First-principles data

We ran PBE on the (010) TiMoGe2 surface [P-6m2] (6.1 Å thin film) and found that its density of states within about 0.2 eV of the Fermi level is 0.969 states/eV per atom.
When LiBeAs (P4/nmm) is measured, a = 3.749, c = 6.219 Å (ZrSiS type, single crystal, X-ray diffraction). When LiBeAs [P4/nmm] is calculated with PBEsol, the lattice constant a is 3.728 Å and the lattice constant c is 6.181 Å.